DFT results

CuAgGeSe3(010) (No. 8), film thickness 8.2 Å
functional: MACE-MPA-0 (machine-learned potential)
surface energy σ: 0.24 J/m²

CoPtSi4 (R-3m), (11-20) surface, 3.9 Å film
functional: GGA-PBE
remark: doubtful: it includes the strain energy of another functional's geometry
surface energy σ: 1.34 J/m²